Within r2SCAN, CaBaP₂As₂ (space group P1̄, No. 2) is found to have a polycrystalline longitudinal elastic wave velocity vl of 4.303 km s⁻¹, a S-wave velocity of the polycrystalline material of 2.389 km s⁻¹ and a θD from elastic constants of 270.2 K.
Al3GaP2AsSb (space group Pmm2) was studied in PBEsol, where its polycrystalline longitudinal elastic wave velocity vl equals 5.810 km s⁻¹, its S-wave velocity of the polycrystalline material equals 3.274 km s⁻¹ and its θD from elastic constants equals 381.4 K.
Within PET-OMat-S (machine-learned potential), GaLaAlCa (space group F4̄3m, No. 216) is found to have a polycrystalline longitudinal elastic wave velocity vl of 4.167 km s⁻¹, a S-wave velocity of the polycrystalline material of 2.396 km s⁻¹ and a θD from elastic constants of 266.3 K.
Within PET-OMAD-S (machine-learned potential), SnAlLi (space group F4̄3m, No. 216) (on the lattice of LiAlGe) is found to have a polycrystalline longitudinal elastic wave velocity vl of 5.581 km s⁻¹, a S-wave velocity of the polycrystalline material of 2.623 km s⁻¹ and a θD from elastic constants of 337.9 K.
Within MACE-MPA-0 (machine-learned potential), Rb2TaCl6 (space group Fm-3m) is found to have a polycrystalline longitudinal elastic wave velocity vl of 2.605 km s⁻¹, a S-wave velocity of the polycrystalline material of 1.469 km s⁻¹ and a θD from elastic constants of 155.8 K.
Within PBEsol, Ni₂CoFe (space group P4/mmm, No. 123) is found to have a polycrystalline longitudinal elastic wave velocity vl of 6.476 km s⁻¹, a S-wave velocity of the polycrystalline material of 3.553 km s⁻¹ and a θD from elastic constants of 537.2 K.
Ga₂Sc₆N (space group Fm3̄m, No. 225) was studied in PET-OMAD-S (machine-learned potential), where its polycrystalline longitudinal elastic wave velocity vl equals 5.942 km s⁻¹, its S-wave velocity of the polycrystalline material equals 3.523 km s⁻¹ and its θD from elastic constants equals 440.9 K.
LaBaN₄ (space group C2, No. 5) was studied in PBEsol, where its polycrystalline longitudinal elastic wave velocity vl equals 4.712 km s⁻¹, its S-wave velocity of the polycrystalline material equals 2.463 km s⁻¹ and its θD from elastic constants equals 327.4 K.
RuLaK₂O₆ (space group Fm3̄m, No. 225) was studied in PET-OMAD-S (machine-learned potential), where its polycrystalline longitudinal elastic wave velocity vl equals 5.532 km s⁻¹, its S-wave velocity of the polycrystalline material equals 2.242 km s⁻¹ and its θD from elastic constants equals 304.1 K.
NiNbHf (space group Ima2, No. 46) was studied in PBEsol, where its polycrystalline longitudinal elastic wave velocity vl equals 4.586 km s⁻¹, its S-wave velocity of the polycrystalline material equals 2.050 km s⁻¹ and its θD from elastic constants equals 272.4 K.
Within PET-OMAD-S (machine-learned potential), Mg₄SrRb (space group F4̄3m, No. 216) is found to have a polycrystalline longitudinal elastic wave velocity vl of 3.928 km s⁻¹, a S-wave velocity of the polycrystalline material of 2.293 km s⁻¹ and a θD from elastic constants of 236.7 K.
Within PBEsol, Zn₆Au₂CuNb₃ (space group Cmmm, No. 65) is found to have a polycrystalline longitudinal elastic wave velocity vl of 4.637 km s⁻¹, a S-wave velocity of the polycrystalline material of 2.296 km s⁻¹ and a θD from elastic constants of 311.4 K.
AgPt₂Pd₂Sr (space group Imm2, No. 44) was studied in PBEsol, where its polycrystalline longitudinal elastic wave velocity vl equals 4.135 km s⁻¹, its S-wave velocity of the polycrystalline material equals 2.068 km s⁻¹ and its θD from elastic constants equals 263.8 K.
GaIn₂P₂As (space group C2, No. 5) was studied in PET-OMAD-S+D3(BJ) (machine-learned potential), where its polycrystalline longitudinal elastic wave velocity vl equals 4.673 km s⁻¹, its S-wave velocity of the polycrystalline material equals 2.486 km s⁻¹ and its θD from elastic constants equals 288.0 K.
Within PBEsol, SrAgI5Br (space group P1) is found to have a polycrystalline longitudinal elastic wave velocity vl of 1.808 km s⁻¹, a S-wave velocity of the polycrystalline material of 0.957 km s⁻¹ and a θD from elastic constants of 92.76 K.
Within PBEsol, Nb₂Ta₂CN (space group Imm2, No. 44) is found to have a polycrystalline longitudinal elastic wave velocity vl of 5.412 km s⁻¹, a S-wave velocity of the polycrystalline material of 2.701 km s⁻¹ and a θD from elastic constants of 378.1 K.
TaHfWC₃ (space group Imm2, No. 44) was studied in PBEsol, where its polycrystalline longitudinal elastic wave velocity vl equals 6.502 km s⁻¹, its S-wave velocity of the polycrystalline material equals 3.853 km s⁻¹ and its θD from elastic constants equals 570.8 K.
Within SevenNet-l3i5+D3(BJ) (machine-learned potential), MgCaRb₂F₆ (space group Fm3̄m, No. 225) is found to have a polycrystalline longitudinal elastic wave velocity vl of 5.324 km s⁻¹, a S-wave velocity of the polycrystalline material of 3.051 km s⁻¹ and a θD from elastic constants of 404.0 K.
Within PBEsol, Ni₂SrBaO₆ (space group Fm3̄m, No. 225) (remark: doubtful) is found to have a polycrystalline longitudinal elastic wave velocity vl of 6.096 km s⁻¹, a S-wave velocity of the polycrystalline material of 3.136 km s⁻¹ and a θD from elastic constants of 467.0 K.
Cu₃Cr (space group Pm3̄m, No. 221) was studied in SevenNet-l3i5 (machine-learned potential) (remark: not the ground state), where its polycrystalline longitudinal elastic wave velocity vl equals 4.626 km s⁻¹, its S-wave velocity of the polycrystalline material equals 2.145 km s⁻¹ and its θD from elastic constants equals 309.9 K.
Within PBEsol, Au4CuGa (space group Cmmm) is found to have a polycrystalline longitudinal elastic wave velocity vl of 3.404 km s⁻¹, a S-wave velocity of the polycrystalline material of 1.168 km s⁻¹ and a θD from elastic constants of 157.8 K.
Within PET-MAD-S 1.6 (machine-learned potential), AlAuScLi (space group F4̄3m, No. 216) is found to have a polycrystalline longitudinal elastic wave velocity vl of 4.723 km s⁻¹, a S-wave velocity of the polycrystalline material of 2.633 km s⁻¹ and a θD from elastic constants of 341.8 K.
Within PBEsol, L12 SnPd₃ is found to have a polycrystalline longitudinal elastic wave velocity vl of 4.815 km s⁻¹, a S-wave velocity of the polycrystalline material of 2.405 km s⁻¹ and a θD from elastic constants of 320.8 K.
Within HSE06, Bi₂Sc₄AsTe (space group Cmmm, No. 65) is found to have a polycrystalline longitudinal elastic wave velocity vl of 4.408 km s⁻¹, a S-wave velocity of the polycrystalline material of 2.549 km s⁻¹ and a θD from elastic constants of 288.8 K.
Within PBEsol, Sc₄S₇O (space group Cm, No. 8) is found to have a polycrystalline longitudinal elastic wave velocity vl of 6.469 km s⁻¹, a S-wave velocity of the polycrystalline material of 3.339 km s⁻¹ and a θD from elastic constants of 424.6 K.
In₄YLa₃O₁₂ (space group Pm, No. 6) was studied in PBEsol, where its polycrystalline longitudinal elastic wave velocity vl equals 5.741 km s⁻¹, its S-wave velocity of the polycrystalline material equals 2.867 km s⁻¹ and its θD from elastic constants equals 400.7 K.
Within PET-OMAD-S (machine-learned potential), Sn₂Cu (space group Fm3̄m, No. 225) is found to have a polycrystalline longitudinal elastic wave velocity vl of 3.498 km s⁻¹, a S-wave velocity of the polycrystalline material of 1.455 km s⁻¹ and a θD from elastic constants of 175.7 K.
CuMo₃ (space group Pm3̄n, No. 223) was studied in PET-OMat-S (machine-learned potential), where its polycrystalline longitudinal elastic wave velocity vl equals 5.207 km s⁻¹, its S-wave velocity of the polycrystalline material equals 2.266 km s⁻¹ and its θD from elastic constants equals 310.0 K.
TaZrAg (space group Cmme, No. 67) was studied in r2SCAN, where its polycrystalline longitudinal elastic wave velocity vl equals 3.763 km s⁻¹, its S-wave velocity of the polycrystalline material equals 1.540 km s⁻¹ and its θD from elastic constants equals 193.5 K.
Within PBEsol, MgO2 (space group Pa-3) is found to have a polycrystalline longitudinal elastic wave velocity vl of 8.785 km s⁻¹, a S-wave velocity of the polycrystalline material of 5.138 km s⁻¹ and a θD from elastic constants of 803.1 K.
Cu₄AgTa (space group F4̄3m, No. 216) was studied in PET-OMAD-S (machine-learned potential), where its polycrystalline longitudinal elastic wave velocity vl equals 4.766 km s⁻¹, its S-wave velocity of the polycrystalline material equals 2.470 km s⁻¹ and its θD from elastic constants equals 349.9 K.
AlGaInP₃ (space group Pmm2, No. 25) was studied in PBEsol, where its polycrystalline longitudinal elastic wave velocity vl equals 5.923 km s⁻¹, its S-wave velocity of the polycrystalline material equals 3.312 km s⁻¹ and its θD from elastic constants equals 392.5 K.